TiTa2W3 in P2/m was studied in r²SCAN, where its density of states within about 0.2 eV of the Fermi energy equals 0.891 states/eV per atom.